Simulation summary

- bare TiN(100) surface, Br atom (bonded to Ti of the surface) of reacted SiBr4 (split into Br3Si (on Ti) and Br (on Ti)), coverage 0.86 per nm²: RPBE ΔSCF on r2SCAN+rVV10 geometries (remark: its lab check passed, but had no case like this; other products may be lower) core-level Br 3d5/2 binding energy (from the Fermi level, calibrated to one measured line) 68.35 eV
- Si(100)-(2×1), with one OH and one H on each dimer, and every OH on the same side of the row, Br atom (bonded to Si of the surface; one of 2 alike) of reacted Br2 (split into 2 × Br (on Si)), coverage 0.85 per nm²: HSE06 ΔSCF on r2SCAN+rVV10 geometries (remark: its lab check passed, but had no case like this; the surface is metastable, as it has a lower form; other products may be lower) core-level Br 3d5/2 binding energy (from the vacuum level of the adsorbate-free surface, calibrated to one measured line) 73.98 eV
- clean (10-10) surface of β-Si₃N₄, Br atom (bonded to H, and to Si of the surface) of intact adsorbed HBr, coverage 0.76 per nm²: HSE06 ΔSCF on r2SCAN+rVV10 geometries (remark: its lab check passed, but had no case like this; at best metastable, as a reacted form is lower; less sure, as electrons probably drifted into a level that the hole pulls down) core-level Br 3d5/2 binding energy (from the vacuum level of the adsorbate-free surface, calibrated to one measured line) 78.07 eV
- amorphous Si₂N₂O (NH₂: 1.7 nm⁻², OH: 3.4 nm⁻², NH: 3.4 nm⁻²), Br atom (no bond to the surface; accepting 3 H bonds from N, accepting an H bond from O) of reacted HBr (split into Br (with no bond to the surface) and H (on N)), coverage 0.85 per nm²: HSE06 ΔSCF on r2SCAN+rVV10 geometries (remark: its lab check passed, but had no case like this; one small patch, and a learned potential made the glass; the surface is metastable, as it has a lower form; other products may be lower) core-level Br 3d5/2 binding energy (from the vacuum level of the adsorbate-free surface, calibrated to one measured line) 72.34 eV
- Mo(110) (clean surface), Br atom (in Br4Ti; bonded to Ti, and to 3 Mo of the surface; one of 2 alike) of reacted TiBr4 (split into Br2Ti (on Mo) and 2 × Br (on Mo)), coverage 0.89 per nm²: PBEsol ΔSCF on r2SCAN+rVV10 geometries (remark: its lab check passed, but had no case like this; other products may be lower) core-level Br 3d5/2 binding energy (from the Fermi level, calibrated to one measured line) 69.90 eV
- α-cristobalite SiO₂ (101) with silanol number α_OH = 4.9 nm⁻² (single silanols), Br atom (bonded to In; accepting an H bond from O; one of 3 alike) of intact adsorbed InBr3, coverage 0.61 per nm²: HSE06 ΔSCF on r2SCAN+rVV10 geometries (remark: its lab check passed, but had no case like this) core-level Br 3d5/2 binding energy (from the vacuum level of the adsorbate-free surface, calibrated to one measured line) 75.14 eV
- AlN(10-10), with one NH2 on each top Al and one H on each top N, Br atom (no bond to the surface; accepting 4 H bonds from N) of reacted HBr (split into Br (with no bond to the surface) and H (on N)), coverage 1.08 per nm²: r2SCAN ΔSCF on r2SCAN+rVV10 geometries (remark: its lab check passed, but had no case like this; other products may be lower) core-level Br 3d5/2 binding energy (from the vacuum level of the adsorbate-free surface, calibrated to one measured line) 71.70 eV